Computed values

tetragonal CdCs<sub>3</sub>Br<sub>5</sub> [I4/mcm], Ga<sub>Cd</sub> center, 1-in-4 replacement
functional: WC
net spin magnetic moment per cell: 1 μ_B
largest on-site spin moment: 0.324 μ_B

monoclinic AlGa<sub>2</sub>B<sub>2</sub>As<sub>5</sub> [Cm], (010) slab, thickness t = 5.6 Å
functional: r²SCAN
electron affinity (EA): 4.9 eV

Ti3RhZn2 [P4mm], (110) surface, 4.4 Å film
functional: r2SCAN+D3(BJ)
work function Φ: 4.5 eV

trigonal InBPSb [P3m1]
functional: r2SCAN+D3(BJ)
V/N: 21 A^3/atom

cubic InAuAg<sub>2</sub> [Fm-3m]
functional: v2-sregTM
density of states within about 0.4 eV of the Fermi energy: 0.267 states/eV per atom

tetragonal AgAu<sub>4</sub>Nb [P4/mmm]
functional: HSE
density of states within about 0.2 eV of the Fermi energy: 0.390 states/eV per atom

tetragonal PtIr [P4/nmm], (100) slab, thickness t = 9.6 Å
functional: vdW-DF
remark: doubtful: it includes the strain energy of another functional's geometry
surface energy: 2.3 J/m^2

IrCo2Cu2Al5 [C2/m], (010) surface, 8.0 Å film
functional: GGA-PBEsol
density of states within about 0.2 eV of the Fermi energy: 0.598 states/eV per atom

tetragonal SiGe<sub>4</sub>C<sub>3</sub> [I-42m]
functional: PET-OMAD-S+D3(BJ) (machine-learned potential)
Debye temperature from elastic constants: 608.9 K

orthorhombic CoAsO<sub>4</sub> [Imma]
functional: GGA-PBEsol
wavenumber of the lowest-lying optical phonon at the Brillouin zone centre (negative if imaginary): 151.8 cm^-1

tetragonal Na<sub>6</sub>S<sub>2</sub>O<sub>9</sub> [I4/mmm]
functional: DSH
calculated max. energy gap near E<sub>F</sub>: 7.403 eV
calculated energy separation between the highest filled and lowest empty states: 7.403 eV

tetragonal ordered In<sub>0.8</sub>Al<sub>0.2</sub>P [I-4m2]
functional: GGA-PBEsol
remark: doubtful
static relative permittivity: 14